Simulation summary

| Compound | Symmetry | Method | Remark | Result |
|---|---|---|---|---|
| LaH2(110) on Sb2Se3(100) | - | r2SCAN+rVV10 | this method failed a lab check: work of separation | work of separation 1.78 J/m² |
| Sr3P2O8(0001) on GaS(0001) | - | r2SCAN+rVV10 | - | work of separation 0.276 J/m²; shortest distance across 3.12 Å; interface dipole -0.217 eV |
| IrP3(110) on CuInSe2(110) | - | r2SCAN+rVV10 with HSE06 band edges | - | valence offset (film less substrate) 1.21 eV; conduction offset (film less substrate) 1.17 eV |
| HfIr on amorphous Al2O3 | - | r²SCAN | a learned potential made the glass | work function of the parted electrode 3.49 eV; unrelaxed work of separation 3.32 J/m² |
| Pm-3m CsBr(110) on Fm-3m ZrO2(110) | - | r2SCAN+rVV10 | - | work of separation 0.545 J/m²; shortest distance across 2.98 Å; interface dipole -0.963 eV |
| TiO2(100) (rutile type)–Ta(110) interface | - | r2SCAN+rVV10 | this method failed a lab check: a work of adhesion's change between two substrates | work of separation 2.41 J/m²; work of adhesion (at most twice the metal's surface energy) 2.41 J/m²; contact angle 99.0 degrees |
| ZnTe(100) on CaCd2As2(10-11), fit 3 | - | r2SCAN+rVV10 | - | work of separation 0.655 J/m²; shortest distance across 2.44 Å; interface dipole 0.703 eV |
| zinc-blende BN(110) on MoO3(100) | - | r2SCAN+rVV10 | - | work of separation 0.509 J/m²; shortest distance across 1.57 Å; interface dipole 0.403 eV |
| P21/c XeF4(10-2) on I-42d CuGaS2(101) | - | r2SCAN+rVV10 with HSE06 band edges | - | valence offset (film less substrate) -0.864 eV; conduction offset (film less substrate) 1.60 eV |
| Ti4GeN3 | P6_3/mmc | r²SCAN | - | bulk modulus 225 GPa |
| Y2SiO5(20-1) on WSe2(0001) | - | r2SCAN+rVV10 with HSE06 band edges | - | valence offset (film less substrate) -2.12 eV; conduction offset (film less substrate) 3.02 eV |
| rhombohedral InSe(0001) on KNdTe2(10-11), fit 2 | - | r2SCAN+rVV10 with HSE06 band edges | 4f levels left out | valence offset (film less substrate) -0.795 eV; conduction offset (film less substrate) -1.26 eV |
| ThIr5(10-10) on monoclinic HfO2(10-1) | - | r2SCAN+rVV10 | this method failed a lab check: work of separation | work of separation 2.19 J/m² |
| Fm-3m Ca(100) on I-42d MgGeP2(110) | - | r2SCAN+rVV10 | - | shortest distance across 2.80 Å; interface dipole -1.19 eV |
| Ag(111) on BeS(110) | - | r2SCAN+rVV10 | - | shortest distance across 2.62 Å; interface dipole 0.0602 eV |
| BaTi2O5(10-1) on Th2N2Te(103) | - | r2SCAN+rVV10 | - | work of separation 1.76 J/m²; shortest distance across 1.89 Å; interface dipole -0.160 eV |